Relaxed structures from a DFT study of a Si dangling bond (backed by two Si and one O) near the interface of HfO2/SiO2 on Si(001) (model 2)

They can include metastable forms and reference structures, such as a clean host or a free molecule. Learned potentials proposed many of the starting structures, and made any amorphous part.

A reaction's end (H4Hf33O130Si122, charge -1, net moment 1 μB), relaxed in r2SCAN:
289
Lattice="10.8885 0 0 0 10.8885 0 -0.2638 -0.329 39.0348" pbc="T T T"
O 7.923 7.987 0.201
Si 4.08 8.995 0.153
O 2.707 8.065 0.254
O 2.641 2.588 0.357
Si 7.347 1.635 0.642
Si 1.637 6.875 0.594
Si 9.001 9.172 0.564
Si 8.943 3.461 0.728
Si 6.805 6.897 0.727
Si 1.523 1.475 0.775
Si 3.732 3.715 0.811
H 3.436 10.396 0.778
Si 10.76 8.005 1.72
Si 5.458 2.532 1.859
Si 8.005 5.25 1.927
Si 10.73 2.57 1.982
Si 5.296 8.085 2.05
Si 8.083 10.764 2.044
Si 2.612 5.318 2.078
Si 2.619 10.811 2.112
Si 9.454 6.638 3.213
Si 1.229 9.294 3.243
Si 4.107 1.231 3.345
Si 6.689 3.914 3.34
Si 9.511 1.146 3.398
Si 1.202 3.952 3.36
Si 4.027 6.642 3.397
Si 6.676 9.43 3.381
Si 8.102 8.012 4.62
Si 8.093 2.549 4.672
Si 2.657 2.588 4.651
Si 5.357 5.26 4.728
Si 10.756 5.32 4.694
Si 2.609 7.997 4.668
Si -0.027 10.672 4.706
Si 5.355 10.751 4.771
Si 1.326 1.191 6.023
Si 9.422 3.926 6.048
Si 6.745 6.649 6.02
Si 1.261 6.653 6.047
Si 9.452 9.338 6.046
Si 6.741 1.224 6.077
Si 3.987 3.923 6.081
Si 3.957 9.363 6.056
Si 5.377 2.575 7.424
Si 10.825 2.554 7.359
Si 2.622 5.298 7.407
Si 8.073 5.291 7.401
Si 5.351 7.991 7.372
Si 10.805 7.994 7.415
Si 2.635 10.729 7.423
Si 8.091 10.722 7.396
Si 9.459 1.208 8.741
Si 6.719 9.34 8.738
Si 4.019 1.194 8.755
Si 1.273 3.918 8.751
Si 6.73 3.947 8.792
Si 9.439 6.634 8.763
Si 3.992 6.653 8.775
Si 1.269 9.36 8.779
Si 2.664 2.571 10.076
Si 8.142 2.597 10.115
Si 5.349 5.294 10.136
Si 10.782 5.263 10.104
Si 2.642 8.021 10.144
Si 8.078 7.99 10.105
Si 5.367 10.703 10.084
Si 10.759 10.697 10.106
Si 1.268 1.197 11.363
Si 6.766 1.181 11.38
Si 4.011 3.904 11.485
Si 1.228 6.635 11.452
Si 6.732 6.648 11.495
Si 9.396 9.343 11.507
Si 4.023 9.387 11.506
Si 9.474 3.951 11.56
Si 5.443 2.501 12.747
Si 2.589 -0.106 12.755
Si 0.025 2.532 12.8
Si 2.599 5.278 12.775
Si 10.738 7.952 12.848
Si 8.036 10.749 12.826
Si 8.049 5.299 12.915
Si 5.423 8.046 12.858
Si 9.494 1.189 14.104
Si 3.971 1.261 14.089
Si 4.005 6.633 14.077
Si 1.26 9.366 14.088
Si 6.727 3.814 14.23
Si 1.378 3.859 14.227
Si 6.668 9.491 14.315
Si 9.346 6.695 14.353
Si 4.96 4.906 15.303
Si 2.816 8.177 15.348
Si 3.393 3.129 15.413
Si 10.535 4.93 15.373
Si 10.649 10.544 15.428
Si 8.378 2.662 15.525
Si 4.876 10.545 15.533
Si 8.287 8.471 15.682
O 9.426 3.855 15.918
O 3.872 9.301 15.917
O 9.529 9.483 16.033
H 0.412 0.296 16.607
O 2.109 7.459 16.638
H 5.271 5.263 16.72
O 0.414 5.353 16.736
O 8.048 1.892 16.939
O 5.058 0.397 16.997
O 3.795 2.721 16.997
O 7.571 8.321 17.185
Si 1.186 6.491 17.511
Si 4.648 1.689 17.898
O 0.038 7.402 18.203
Si 7.604 1.462 18.431
O 7.577 10.711 18.527
O 6.082 2.065 18.613
O 2.109 5.652 18.563
Si 7.581 9.098 18.607
O 3.892 7.444 19.115
O 3.592 1.497 19.156
O 4.174 9.968 19.44
O 6.336 8.531 19.523
O 8.883 8.592 19.455
O 8.641 2.039 19.555
Si 10.356 7.916 19.602
Si 3.058 6.197 19.728
Si 4.767 8.549 19.905
Si 3.64 0.347 20.254
O 4.154 5.166 20.282
O 0.571 8.796 20.327
O 10.477 3.8 20.598
O 9.985 6.599 20.552
Si 9.645 2.395 20.806
O 6.765 5.812 20.772
O 2.02 6.588 20.947
O 2.231 -0.105 20.976
O 10.725 1.145 20.996
Si 5.407 5.121 21.301
O 4.578 0.708 21.51
O 4.274 8.377 21.466
O 5.574 3.573 21.696
Hf 8.261 6.738 21.657
Hf 1.956 8.531 21.746
O 6.991 10.494 21.739
Hf 0.244 5.263 21.825
Si 1.01 0.56 21.933
O 8.787 2.446 22.197
O 9.122 8.664 22.248
Si 5.698 0.245 22.533
O 6.836 7.979 22.649
Si 7.719 9.378 22.68
O 0.678 10.041 22.723
O 9.174 5.475 22.785
O 5.079 5.768 22.817
O 1.64 1.623 22.93
O 0.572 7.383 23.004
O -0.013 3.775 23.113
O 2.051 5.042 23.149
O 6.091 1.514 23.479
Hf 5.403 3.545 23.632
Hf 4.93 7.733 23.63
O 2.928 8.218 23.558
O 5.402 10.009 23.703
Hf 9.109 3.339 23.93
Hf 1.622 3.219 24.142
Hf 10.372 8.884 24.057
O 8.151 10.077 24.078
O 3.685 2.797 24.327
O 7.198 4.004 24.292
Hf 1.963 6.581 24.489
O 8.957 7.746 25.011
Hf 6.692 0.38 25.238
O -0.123 2.425 25.225
O 3.826 6.546 25.189
O 8.269 1.868 25.281
O 6.155 7.511 25.299
O 0.663 5.243 25.383
O 0.086 10.275 25.443
O 0.665 7.849 25.649
O 5.216 4.346 25.882
O 9.104 4.496 25.932
Hf 9.977 6.353 26.144
O 5.839 1.93 26.174
O 2.055 3.345 26.164
Hf 9.811 0.844 26.298
Hf 3.918 2.688 26.438
Hf 7.177 3.591 26.409
Hf 7.492 8.551 26.479
O 5.722 10.014 26.456
O 8.221 10.48 26.556
Hf 5.171 6.267 26.761
Hf 0.232 3.718 27.041
O 3.314 0.891 27.206
Hf 1.222 9.457 27.174
O 3.099 8.731 27.293
O 6.856 5.229 27.538
O 8.955 7.543 27.511
O 9.73 2.337 27.695
O 0.054 0.06 27.903
O -0.156 5.564 27.89
O 6.243 7.756 27.869
Hf 4.516 10.077 28.149
O 3.821 6.116 28.242
O 7.249 2.792 28.316
O 3.852 3.387 28.347
O 1.115 2.697 28.537
O 0.753 8.062 28.515
O 6.461 10.074 29.105
Hf 2.832 1.725 29.165
Hf 2.73 7.62 29.249
O 2.361 10.226 29.195
Hf 9.925 7.127 29.316
O 4.641 0.834 29.384
Hf 10.484 1.377 29.461
Hf 7.167 4.486 29.533
O 8.608 0.723 29.626
Hf 6.613 1.262 29.572
O 4.421 8.572 29.67
O 8.877 5.437 29.756
Hf 6.375 8.084 29.924
Hf 4.104 4.665 30.01
O 5.901 5.991 29.999
O 8.515 8.383 30.108
O 5.667 3.164 30.272
O 1.429 1.239 30.533
O 2.689 5.959 30.506
O 2.902 3.172 30.832
O 10.489 10.42 30.798
O -0.164 6.445 31.019
O 10.463 2.837 31.058
O 1.863 8.208 31.058
Hf 1.624 10.178 31.195
Hf 8.511 10.287 31.252
O 7.849 3.802 31.38
O 7.029 1.095 31.51
Hf 9.697 4.715 31.582
O 6.751 9.202 31.683
Hf 1.361 2.699 32.046
O 4.935 4.697 32.147
O 3.379 10.408 32.05
Hf 6.155 2.854 32.334
Hf 1.558 6.523 32.252
O 0.809 4.577 32.483
O 5.413 7.386 32.558
O 1.111 0.701 32.932
O 4.73 1.585 32.919
Si 4.757 5.986 33.147
Si 6.182 8.711 33.132
O 8.851 10.329 33.22
Si 4.192 0.122 33.298
O 9.007 5.388 33.284
O 3.196 6.254 33.348
O 0.598 7.612 33.59
O 5.275 9.886 33.766
O 6.59 3.337 34.185
O 7.409 8.409 34.153
Si 1.66 0.899 34.447
O 1.578 2.599 34.382
O 5.624 5.768 34.48
O 3.151 0.331 34.562
Si 8.549 9.524 34.599
Si 9.251 5.151 34.854
O 10.193 3.814 34.995
Si 0.054 7.648 35.098
Si 6.41 4.554 35.213
O 9.922 8.905 35.218
Si 0.801 3.56 35.534
O 10.054 6.365 35.517
O 0.766 0.383 35.673
O 1.639 4.897 35.745
O 7.887 4.999 35.694
O 7.893 10.383 35.819
O 1.348 7.538 36.105
O 5.498 4.265 36.508
Si 1.934 6.155 36.752
O 0.729 2.66 36.869
O 3.552 6.171 36.937
Si 0.225 1.12 37.03
O 9.513 1.07 37.083
Si 8.335 -0.03 37.304
Si 4.686 5.173 37.571
O 7.113 0.683 38.113
O 1.144 5.854 38.146
O 8.973 9.631 38.17
O 0.83 0.466 38.367
H 9.076 3.509 38.379
O 5.741 6.046 38.423
O 3.919 4.089 38.459

A reaction's end (H4Hf33O130Si122, charge -1, net moment 1 μB), relaxed in r2SCAN:
289
Lattice="10.8885 0 0 0 10.8885 0 -0.2638 -0.329 39.0348" pbc="T T T"
O 7.947 7.983 0.19
O 2.744 8.057 0.247
O 2.662 2.571 0.345
Si 1.65 6.887 0.606
Si 9.02 9.169 0.57
Si 1.574 1.42 0.75
Si 7.352 1.623 0.654
Si 8.97 3.431 0.738
Si 6.838 6.878 0.691
Si 3.743 3.704 0.808
Si 3.842 9.179 0.751
Si 10.775 8.016 1.745
Si 5.46 2.517 1.865
Si 8.023 5.233 1.921
Si 10.77 2.524 1.971
Si 2.668 10.719 2.047
Si 2.616 5.305 2.076
Si 5.365 8.025 2.092
Si 8.091 10.752 2.052
Si 9.46 6.631 3.213
Si 4.09 1.197 3.324
Si 6.69 3.91 3.336
Si 1.215 9.332 3.274
Si 9.516 1.141 3.404
Si 1.206 3.934 3.356
Si 4.019 6.623 3.417
Si 6.698 9.426 3.412
Si 2.662 2.568 4.642
Si 8.113 7.995 4.638
Si 8.094 2.547 4.668
Si 5.36 5.245 4.739
Si 10.759 5.306 4.69
Si 2.6 8.003 4.67
Si 10.839 10.669 4.738
Si 5.346 10.747 4.773
Si 1.326 1.187 6.03
Si 9.423 3.919 6.049
Si 1.263 6.643 6.045
Si 6.746 6.638 6.03
Si 6.741 1.218 6.074
Si 3.984 3.904 6.08
Si 9.445 9.329 6.069
Si 3.957 9.354 6.062
Si 10.825 2.549 7.365
Si 5.377 2.565 7.426
Si 2.622 5.286 7.406
Si 8.076 5.28 7.407
Si 5.35 7.982 7.378
Si 10.808 7.982 7.421
Si 2.634 10.722 7.427
Si 8.082 10.715 7.405
Si 9.458 1.2 8.744
Si 6.714 9.334 8.746
Si 4.019 1.186 8.758
Si 1.272 3.912 8.755
Si 6.731 3.937 8.796
Si 3.99 6.642 8.776
Si 9.44 6.625 8.769
Si 1.27 9.351 8.783
Si 2.664 2.564 10.079
Si 8.142 2.589 10.119
Si 5.349 5.286 10.139
Si 10.783 5.255 10.111
Si 2.642 8.012 10.146
Si 8.078 7.983 10.109
Si 5.363 10.696 10.091
Si 10.758 10.689 10.108
Si 1.267 1.19 11.365
Si 6.765 1.174 11.384
Si 4.01 3.897 11.488
Si 1.228 6.629 11.457
Si 6.731 6.641 11.497
Si 9.396 9.336 11.51
Si 4.021 9.379 11.51
Si 9.474 3.944 11.564
Si 5.442 2.494 12.75
Si 0.025 2.525 12.803
Si 2.6 5.272 12.778
Si 8.036 10.742 12.829
Si 2.587 10.775 12.757
Si 8.048 5.293 12.918
Si 10.738 7.947 12.853
Si 5.423 8.04 12.86
Si 9.495 1.182 14.107
Si 3.97 1.254 14.09
Si 4.005 6.627 14.079
Si 1.26 9.36 14.091
Si 6.726 3.808 14.232
Si 1.378 3.854 14.23
Si 6.668 9.485 14.318
Si 9.345 6.689 14.355
Si 4.96 4.9 15.305
Si 2.816 8.171 15.349
Si 3.392 3.124 15.413
Si 10.534 4.924 15.376
Si 10.649 10.538 15.432
Si 8.378 2.657 15.525
Si 4.876 10.54 15.535
Si 8.286 8.465 15.685
O 9.426 3.849 15.919
O 3.872 9.295 15.92
O 9.529 9.477 16.036
H 0.411 0.289 16.612
O 2.109 7.452 16.638
O 0.41 5.349 16.74
H 5.269 5.256 16.723
O 8.046 1.887 16.939
O 5.059 0.393 16.999
O 3.796 2.717 16.997
O 7.569 8.317 17.187
Si 1.184 6.488 17.512
Si 4.648 1.686 17.898
O 0.038 7.402 18.202
Si 7.603 1.459 18.432
O 7.578 10.709 18.529
O 6.081 2.062 18.614
O 2.107 5.649 18.565
Si 7.58 9.096 18.608
O 3.891 7.444 19.113
O 3.591 1.497 19.155
O 4.171 9.967 19.439
O 6.334 8.531 19.524
O 8.881 8.588 19.457
O 8.641 2.038 19.554
Si 10.356 7.917 19.601
Si 3.057 6.197 19.728
Si 4.764 8.548 19.903
Si 3.639 0.347 20.253
O 4.154 5.166 20.282
O 0.57 8.798 20.326
O 10.477 3.802 20.596
O 9.987 6.6 20.551
Si 9.644 2.396 20.805
O 6.766 5.815 20.77
O 2.019 6.59 20.946
O 2.23 -0.105 20.976
O 10.725 1.147 20.996
Si 5.409 5.123 21.298
O 4.578 0.709 21.508
O 4.273 8.377 21.464
O 5.576 3.575 21.693
Hf 8.262 6.741 21.654
Hf 1.956 8.532 21.744
O 6.992 10.496 21.738
Hf 0.244 5.264 21.822
Si 1.01 0.562 21.932
O 8.787 2.448 22.195
O 9.122 8.666 22.248
Si 5.698 0.247 22.532
O 6.836 7.98 22.647
Si 7.718 9.38 22.679
O 0.677 10.043 22.722
O 9.175 5.477 22.782
O 5.079 5.77 22.815
O 1.642 1.623 22.929
O 0.572 7.385 23.002
O -0.012 3.775 23.11
O 2.051 5.044 23.147
O 6.091 1.517 23.477
Hf 5.404 3.549 23.629
Hf 4.929 7.736 23.627
O 2.927 8.221 23.556
O 5.401 10.011 23.7
Hf 9.11 3.342 23.928
Hf 1.623 3.221 24.139
Hf 10.373 8.886 24.055
O 8.148 10.077 24.079
O 3.686 2.802 24.324
O 7.198 4.007 24.289
Hf 1.963 6.584 24.487
O 8.956 7.748 25.008
Hf 6.692 0.386 25.236
O -0.123 2.429 25.223
O 3.826 6.549 25.186
O 8.269 1.872 25.278
O 6.155 7.516 25.295
O 0.662 5.247 25.38
O 0.086 10.278 25.442
O 0.665 7.852 25.647
O 5.217 4.352 25.879
O 9.104 4.5 25.929
Hf 9.976 6.357 26.142
O 5.839 1.936 26.172
O 2.055 3.351 26.16
Hf 9.811 0.848 26.296
Hf 3.919 2.696 26.434
Hf 7.177 3.596 26.407
Hf 7.493 8.557 26.474
O 5.721 10.019 26.453
O 8.221 10.485 26.555
Hf 5.171 6.273 26.759
Hf 0.232 3.723 27.037
O 3.315 0.9 27.205
Hf 1.222 9.461 27.172
O 3.1 8.737 27.288
O 6.856 5.234 27.536
O 8.955 7.55 27.508
O 9.73 2.342 27.693
O 0.055 0.065 27.902
O -0.158 5.568 27.887
O 6.245 7.762 27.865
Hf 4.516 10.085 28.146
O 3.822 6.125 28.241
O 7.25 2.797 28.313
O 3.853 3.397 28.342
O 1.116 2.705 28.533
O 0.753 8.066 28.512
O 6.461 10.082 29.101
Hf 2.835 1.738 29.16
Hf 2.73 7.63 29.248
O 2.36 10.224 29.191
Hf 9.925 7.134 29.314
O 4.64 0.84 29.383
Hf 10.484 1.384 29.458
Hf 7.167 4.493 29.53
O 8.609 0.73 29.627
Hf 6.614 1.268 29.57
O 4.424 8.579 29.667
O 8.875 5.445 29.755
Hf 6.378 8.092 29.919
Hf 4.106 4.677 30.006
O 5.904 5.999 29.997
O 8.518 8.393 30.106
O 5.666 3.171 30.268
O 1.432 1.247 30.525
O 2.691 5.969 30.505
O 2.902 3.183 30.826
O 10.49 10.429 30.8
O -0.165 6.453 31.017
O 10.464 2.847 31.052
O 1.861 8.216 31.057
Hf 1.625 10.186 31.19
Hf 8.512 10.295 31.253
O 7.849 3.808 31.377
O 7.027 1.101 31.508
Hf 9.697 4.723 31.581
O 6.752 9.207 31.681
Hf 1.363 2.71 32.039
O 3.378 10.411 32.049
O 4.936 4.706 32.143
Hf 6.154 2.861 32.33
Hf 1.558 6.531 32.251
O 0.807 4.586 32.48
O 5.409 7.395 32.56
O 1.115 0.716 32.922
O 4.725 1.594 32.913
Si 4.756 5.993 33.146
Si 6.181 8.719 33.13
O 8.847 10.338 33.223
Si 4.191 0.13 33.295
O 9.006 5.395 33.284
O 3.195 6.257 33.348
O 0.596 7.616 33.589
O 5.276 9.896 33.765
O 6.591 3.34 34.18
O 7.407 8.417 34.153
Si 1.659 0.913 34.438
O 1.582 2.613 34.378
O 5.626 5.772 34.477
O 3.149 0.34 34.56
Si 8.548 9.53 34.601
Si 9.25 5.157 34.854
O 10.194 3.822 34.992
Si 0.054 7.653 35.098
Si 6.408 4.556 35.21
O 9.922 8.91 35.216
Si 0.802 3.571 35.532
O 10.051 6.372 35.518
O 0.752 0.395 35.651
O 7.886 5 35.693
O 1.634 4.909 35.755
O 7.895 10.381 35.828
O 1.348 7.548 36.103
O 5.491 4.263 36.499
Si 1.94 6.17 36.757
O 0.73 2.665 36.863
O 3.558 6.176 36.927
Si 0.225 1.125 37.018
O 9.514 1.075 37.087
Si 8.343 -0.031 37.312
Si 4.688 5.181 37.563
O 7.116 0.671 38.123
O 1.151 5.881 38.154
O 8.991 9.635 38.179
O 0.85 0.453 38.333
H 9.082 3.486 38.385
O 5.764 6.053 38.392
O 3.93 4.104 38.47
H 4.21 9.444 38.578

A reaction's end (H4Hf33O130Si122, charge -1, net moment 1 μB), relaxed in r2SCAN:
289
Lattice="10.8885 0 0 0 10.8885 0 -0.2638 -0.329 39.0348" pbc="T T T"
Si 3.625 9.43 0.125
O 7.947 7.968 0.182
O 2.716 8.048 0.259
O 2.654 2.553 0.354
Si 7.352 1.62 0.644
Si 1.623 6.878 0.594
Si 9.019 9.158 0.563
Si 8.985 3.413 0.73
Si 6.878 6.837 0.705
Si 1.575 1.397 0.778
Si 3.737 3.688 0.798
H 5.007 8.835 0.864
Si 10.767 8.011 1.745
Si 5.46 2.511 1.857
Si 8.052 5.205 1.926
Si 10.772 2.517 1.974
Si 2.601 5.297 2.05
Si 2.7 10.664 2
Si 8.099 10.752 2.041
Si 5.46 7.983 2.156
Si 9.462 6.63 3.216
Si 4.078 1.176 3.29
Si 6.682 3.911 3.327
Si 1.217 9.344 3.252
Si 9.511 1.145 3.405
Si 1.204 3.934 3.353
Si 3.973 6.645 3.386
Si 6.726 9.451 3.438
Si 2.668 2.562 4.623
Si 8.124 7.994 4.65
Si 8.085 2.551 4.667
Si 5.352 5.273 4.708
Si 10.762 5.307 4.69
Si 2.58 8.021 4.665
Si 10.842 10.67 4.726
Si 5.337 10.761 4.769
Si 1.327 1.19 6.018
Si 9.421 3.92 6.045
Si 1.262 6.646 6.043
Si 6.74 6.643 6.024
Si 6.735 1.224 6.074
Si 3.982 3.916 6.056
Si 9.454 9.337 6.071
Si 3.955 9.358 6.054
Si 5.374 2.58 7.415
Si 10.826 2.55 7.356
Si 2.623 5.288 7.397
Si 8.072 5.283 7.4
Si 5.347 7.987 7.373
Si 10.812 7.986 7.421
Si 2.633 10.727 7.419
Si 8.079 10.72 7.401
Si 4.016 1.195 8.748
Si 9.457 1.204 8.738
Si 1.271 3.915 8.747
Si 6.712 9.338 8.742
Si 6.729 3.942 8.792
Si 3.988 6.644 8.77
Si 9.436 6.63 8.763
Si 1.273 9.356 8.78
Si 2.662 2.568 10.073
Si 8.141 2.592 10.114
Si 5.348 5.29 10.135
Si 10.781 5.259 10.103
Si 2.642 8.016 10.143
Si 8.075 7.987 10.104
Si 5.361 10.703 10.083
Si 10.757 10.693 10.103
Si 1.266 1.193 11.36
Si 6.764 1.177 11.379
Si 4.009 3.9 11.483
Si 1.226 6.632 11.451
Si 6.73 6.645 11.493
Si 9.395 9.339 11.505
Si 4.021 9.384 11.505
Si 9.473 3.947 11.559
Si 5.442 2.497 12.745
Si 0.023 2.528 12.798
Si 2.598 5.274 12.772
Si 10.737 7.949 12.847
Si 8.034 10.746 12.825
Si 2.586 10.778 12.753
Si 8.048 5.297 12.914
Si 5.422 8.044 12.856
Si 9.493 1.186 14.102
Si 3.969 1.257 14.086
Si 4.003 6.63 14.074
Si 1.258 9.363 14.087
Si 6.726 3.811 14.228
Si 1.378 3.856 14.226
Si 6.667 9.488 14.314
Si 9.345 6.692 14.351
Si 4.958 4.904 15.3
Si 2.814 8.174 15.346
Si 3.392 3.127 15.41
Si 10.535 4.928 15.372
Si 10.648 10.541 15.427
Si 8.378 2.66 15.524
Si 4.874 10.543 15.531
Si 8.285 8.468 15.682
O 9.426 3.853 15.916
O 3.87 9.298 15.915
O 9.528 9.479 16.032
H 0.411 0.293 16.606
O 2.109 7.456 16.637
H 5.268 5.261 16.717
O 0.412 5.352 16.736
O 8.048 1.892 16.939
O 5.057 0.395 16.996
O 3.794 2.719 16.995
O 7.569 8.32 17.184
Si 1.185 6.49 17.511
Si 4.647 1.688 17.896
O 0.038 7.402 18.202
Si 7.603 1.462 18.431
O 7.577 10.711 18.526
O 6.08 2.064 18.611
O 2.107 5.652 18.564
Si 7.58 9.098 18.606
O 3.89 7.445 19.115
O 3.591 1.497 19.154
O 4.173 9.969 19.44
O 6.334 8.532 19.522
O 8.882 8.592 19.454
O 8.639 2.039 19.555
Si 10.355 7.917 19.601
Si 3.056 6.198 19.729
Si 4.765 8.549 19.904
Si 3.639 0.348 20.253
O 4.152 5.167 20.284
O 0.57 8.797 20.327
O 10.476 3.801 20.599
O 9.984 6.601 20.552
Si 9.643 2.396 20.806
O 6.763 5.815 20.773
O 2.017 6.589 20.947
O 2.229 -0.104 20.976
O 10.724 1.146 20.997
Si 5.406 5.124 21.302
O 4.576 0.71 21.509
O 4.273 8.378 21.465
O 5.572 3.575 21.698
Hf 8.26 6.741 21.657
Hf 1.955 8.532 21.746
O 6.988 10.496 21.741
Hf 0.243 5.265 21.825
Si 1.009 0.562 21.933
O 8.787 2.448 22.198
O 9.121 8.666 22.25
Si 5.695 0.248 22.535
O 6.834 7.981 22.65
Si 7.716 9.381 22.681
O 0.677 10.042 22.723
O 9.173 5.477 22.785
O 5.077 5.771 22.819
O 1.639 1.625 22.93
O 0.571 7.385 23.006
O -0.013 3.778 23.115
O 2.051 5.044 23.151
O 6.089 1.516 23.481
Hf 5.402 3.548 23.635
Hf 4.929 7.736 23.632
O 2.927 8.22 23.558
O 5.399 10.011 23.704
Hf 9.108 3.341 23.931
Hf 1.622 3.221 24.144
Hf 10.371 8.886 24.058
O 8.148 10.079 24.08
O 3.684 2.8 24.329
O 7.198 4.006 24.294
Hf 1.963 6.583 24.49
O 8.957 7.748 25.013
Hf 6.691 0.384 25.239
O -0.123 2.429 25.227
O 3.826 6.55 25.19
O 8.269 1.871 25.282
O 6.155 7.515 25.3
O 0.662 5.247 25.385
O 0.085 10.278 25.444
O 0.665 7.853 25.652
O 5.216 4.35 25.884
O 9.104 4.499 25.933
Hf 9.976 6.356 26.147
O 5.839 1.934 26.176
O 2.055 3.35 26.165
Hf 9.81 0.847 26.3
Hf 3.917 2.692 26.441
Hf 7.177 3.595 26.411
Hf 7.491 8.555 26.482
O 5.721 10.017 26.458
O 8.22 10.483 26.558
Hf 5.171 6.27 26.763
Hf 0.233 3.721 27.043
O 3.314 0.896 27.207
Hf 1.22 9.459 27.173
O 3.097 8.736 27.295
O 6.857 5.232 27.54
O 8.956 7.549 27.513
O 9.73 2.341 27.697
O 0.054 0.063 27.904
O -0.157 5.567 27.892
O 6.244 7.759 27.872
O 3.82 6.119 28.243
Hf 4.516 10.082 28.152
O 7.25 2.796 28.318
O 3.852 3.39 28.349
O 1.116 2.7 28.538
O 0.754 8.067 28.518
O 6.46 10.077 29.107
Hf 2.832 1.727 29.167
Hf 2.73 7.622 29.25
O 2.364 10.236 29.198
Hf 9.925 7.133 29.318
O 4.643 0.84 29.384
Hf 10.484 1.38 29.462
Hf 7.167 4.491 29.536
O 8.609 0.725 29.626
Hf 6.615 1.266 29.575
O 4.42 8.575 29.671
O 8.876 5.443 29.758
Hf 6.374 8.088 29.928
Hf 4.104 4.667 30.012
O 5.901 5.994 30.001
O 8.515 8.387 30.112
O 5.668 3.167 30.275
O 1.427 1.244 30.535
O 2.688 5.962 30.506
O 2.903 3.175 30.835
O 10.491 10.422 30.799
O -0.164 6.451 31.021
O 10.462 2.843 31.058
O 1.866 8.213 31.058
Hf 1.626 10.182 31.197
Hf 8.512 10.29 31.253
O 7.849 3.808 31.383
O 7.033 1.1 31.512
Hf 9.698 4.72 31.583
O 6.75 9.209 31.684
Hf 1.361 2.704 32.047
O 4.936 4.701 32.149
O 3.381 10.415 32.05
Hf 6.157 2.859 32.337
Hf 1.56 6.527 32.252
O 0.809 4.582 32.484
O 5.416 7.39 32.554
O 1.112 0.706 32.93
O 4.735 1.588 32.924
Si 4.759 5.991 33.147
Si 6.183 8.715 33.132
O 8.852 10.332 33.222
Si 4.194 0.126 33.301
O 9.01 5.391 33.287
O 3.198 6.26 33.348
O 0.601 7.618 33.589
O 5.274 9.887 33.769
O 6.591 3.346 34.188
O 7.411 8.411 34.151
Si 1.659 0.903 34.446
O 1.578 2.603 34.383
O 5.626 5.777 34.481
O 3.151 0.335 34.563
Si 8.551 9.525 34.599
Si 9.254 5.155 34.857
O 10.193 3.817 35.001
Si 0.058 7.653 35.098
Si 6.412 4.565 35.215
O 9.924 8.907 35.218
Si 0.802 3.562 35.538
O 10.06 6.369 35.518
O 0.76 0.386 35.665
O 1.638 4.9 35.749
O 7.89 5.009 35.696
O 7.896 10.379 35.823
O 1.352 7.544 36.105
O 5.503 4.28 36.513
Si 1.933 6.16 36.755
O 0.732 2.658 36.871
O 3.55 6.172 36.941
Si 0.228 1.118 37.03
O 9.516 1.068 37.087
Si 8.342 -0.036 37.307
Si 4.68 5.177 37.577
O 7.115 0.668 38.116
O 1.127 5.866 38.142
O 8.985 9.626 38.173
O 0.837 0.444 38.353
H 9.091 3.485 38.38
O 5.732 6.044 38.442
O 3.914 4.079 38.451
